Simulation summary

When orthorhombic CuTaGe (Pnma) is calculated with DFT-r2SCAN, the DOS at E_F is 0.075 per eV per atom. When monoclinic TaHoO4 (P2/c) is calculated with DFT-r2SCAN (remark: 4f levels left out), the calculated direct band gap is 4.98 eV, the calculated electronic band gap E_g with SOC included is 4.53 eV and the calculated lowest direct bandgap including spin-orbit interaction is 4.91 eV. We ran DFT-r2SCAN on orthorhombic RuMnAs2 (Pmn21) and found that its elastic stiffness C44 is 104 GPa, its elastic stiffness C55 is 49.0 GPa and its elastic stiffness C66 is 91.4 GPa. When orthorhombic AlGa2Pt2NiZr3 (Amm2) is calculated with DFT-r2SCAN, the formation energy per atom is -1.0 eV/atom. We ran r2SCAN+rVV10 on triclinic C11H18O4 (P-1) and found that its nearest-neighbour C–H distance is 1.09 angstrom and its nearest-neighbour C–O distance is 1.21 angstrom. When monoclinic C2H3KS3 (P21/c) is calculated with r2SCAN+rVV10 shifted to the HSE06 gap, the refractive index extrapolated to infinite wavelength is 1.90, the electronic contribution to the dielectric constant is 3.60, the refractive index at 589 nm is 1.98, the optical birefringence (λ → ∞) is 0.270, the Δn(589 nm) is 0.330 and the constringence is 14. We ran DFT-r2SCAN on tetragonal WAl6Ca4O16 (I-4) and found that its nearest-neighbour Al–O distance is 1.72 angstrom, its nearest-neighbour W–O distance is 1.78 angstrom and its nearest-neighbour Ca–O distance is 2.31 angstrom. We ran r2SCAN+rVV10 on trigonal Ca2TeI2 (P-3m1) and found that its electron effective mass m* is 0.55 m₀. We ran DFT-r2SCAN on Ba3Au2In7 (R-3m) and found that its ε_2^inter(3 eV) is 10 and its ε_2^inter(5 eV) is 4.1. When triclinic C28H26Si2 (P-1) is calculated with DFT-HSE06, the calculated band gap E_g is 1.4 eV. When tetragonal Al2MnTe4 (I-42m) is calculated with r2SCAN+rVV10, the DOS-weighted average of E − E_VBM over occupied Te 5p states is -2.32 eV. We ran DFT-r2SCAN on LaPd3O4 (Pm-3n) and found that its reflectance dip wavelength is 670 nm and its reflectance at the dip is 28 %. When orthorhombic ZrScCuSe4 (Imma) is calculated with DFT-r2SCAN, the elastic stiffness C44 is 35.8 GPa, the elastic stiffness C55 is 35.5 GPa and the elastic stiffness C66 is 22.3 GPa. When monoclinic Sn5Al2Ba5 (C2/m) is calculated with DFT-r2SCAN, the density of states at the Fermi level with spin-orbit coupling is 0.40 per eV per atom. When C14H42CdN4O16 (C2) is calculated with r2SCAN+rVV10, the electron effective mass m* is 2.40 m₀. When monoclinic RhNi8V2 (C2/m) is calculated with DFT-r2SCAN, the modulus of rigidity is 106 GPa, the Young modulus is 276 GPa, the Poisson's ratio is 0.30, the calculated density is 9.15 g/cm^3, the B is 230 GPa and the A_U is 0.90. When Ti4Mn3Cu (Pmmm) is calculated with DFT-r2SCAN, the DOS at E_F is 1.00 per eV per atom. When monoclinic CuYSrS3 (P21/m) is calculated with DFT-r2SCAN, the average Bader charge of Sr is 1.55 e, the average Bader charge of Y is 2.01 e, the average Bader charge of Cu is 0.39 e and the average Bader charge of S is -1.32 e. When hexagonal InAg2Mg (P63/mmc) is calculated with DFT-r2SCAN, the nearest-neighbour spacing d(Ag–Ag) is 2.76 angstrom, the nearest-neighbour Ag–In distance is 2.80 angstrom and the nearest-neighbour Mg–Ag distance is 2.89 angstrom. We ran DFT-r2SCAN on NaPb2IO6 (Fm-3m) and found that its EFG tensor eigenvalue V_zz for Na is 0.00 ×10²¹ V/m², its EFG tensor eigenvalue V_zz for Pb is 0.00 ×10²¹ V/m², its EFG tensor eigenvalue V_zz for I is 0.00 ×10²¹ V/m², its EFG tensor eigenvalue V_zz for O is 11.8 ×10²¹ V/m², its EFG asymmetry (O) is 0.00 and its modulus of the oxygen nuclear quadrupole coupling e²Qq/h is 7.28 MHz. When orthorhombic ScLa3Te6 (Pnnm) is calculated with r2SCAN+rVV10, the DOS-weighted average of E − E_VBM over occupied Te 5s states is -10.82 eV, the n(Te 5p) per atom summed over filled states is 4.5 and the DOS-weighted average of E − E_VBM over occupied Te 5p states is -2.45 eV. When trigonal DyTbCs2S4 (P-3m1) is calculated with r2SCAN+rVV10 shifted to the HSE06 gap, the refractive index for 589 nm light polarised normal to the c axis is 2.30 and the real part of the refractive index for E ∥ c at 589 nm is 2.23. We ran r2SCAN+rVV10 on monoclinic AgKRbSb (P21/m) and found that its splitting of the top two valence bands is 0.18 eV. We ran DFT-r2SCAN on cubic LaSr7 (Fm-3m) and found that its average Bader charge of Sr is 0.34 e and its average Bader charge of La is -2.39 e.